With r²SCAN, we obtain for cubic Co22B6Sb [Fm-3m] an average QTAIM charge of Co of 0.12 e, an average QTAIM charge of B of -0.50 e and an average QTAIM charge of Sb of 0.25 e.